Calculated properties

With GW (G0W0@PBE), we obtain for BaTiO₃ [Amm2, No. 38] a computed E_g of 3.94 eV. Measurements on BaTiO3 (perovskite, P4mm) find a band gap of 3.3 eV (approximate).
Calculations on Ge4Si3C [Cm] (-3.6% biaxial strain in the (001) plane) with r²SCAN yield a unit-cell edge length a of 13.32 Å, a unit cell dimension b of 3.622 Å, a lattice parameter c of 6.508 Å, a crystallographic density D_x of 4.519 g/cm3, a ⟨d_NN⟩ of 2.147 Å and a shortest Si–neighbor distance in the first coordination shell of 1.930 Å.
With PBE+D3(BJ), we obtain for Zn₃S₂Se [P3m1, No. 156] (-2.4% biaxial strain in the (11-20) plane) a harmonic mean of the directional hole effective masses of 0.334 mₑ, an energy relative to the unstrained structure of 10.57 meV per atom and a direction-averaged in-plane stress σ_ip (positive for tension) of -3.276 GPa.
Calculations on LiCuS₂ [Pnnm, No. 58] (-1.5% biaxial strain in the (010) plane) with GGA-PBEsol yield a largest S–ligand distance in the first coordination shell of 2.216 Å and a strain perpendicular to the (010) plane of 1.471 %.
With rev-vdW-DF2, we obtain for Al₂B₄N₅P [Amm2, No. 38] a density of states N(E) averaged over approximately E_F ± 0.4 eV of 0.127 states/eV per atom.
With GGA-PBE, we obtain for GeO2 [C2/c] (remark: doubtful) a harmonic mean of the directional hole effective masses of 6.551 mₑ.
With GGA-PBEsol, we obtain for L12 MnPt3 [Pm-3m] an E_f of -0.32 eV atom⁻¹.
Calculations on K2InBiI6 [Fm-3m] with revPBE (remark: doubtful: it includes the strain energy of another functional's geometry) yield an E_f of -0.98 eV atom⁻¹.